DFT results

Formula & Symmetry & System & Theory & Result & expt. \\
\hline
TaCoSr$_2$O$_6$ & Fm-3m & - & r²SCAN & formation energy -2.86 eV atom⁻¹ & - \\
indium monoselenide & C2/m, No. 12 & -1% biaxial strain parallel to (100) & HSE06+D3 & a 11.57 Å; unit-cell parameter b 4.033 Å; lattice parameter c 5.057 Å; density 5.803 g/cc; mean nearest-neighbor separation 2.658 Å; shortest bond length from Se to its first coordination sphere 2.658 Å & unstrained InSe (rhombohedral, R3m): density = 5.53 g/cm³ \\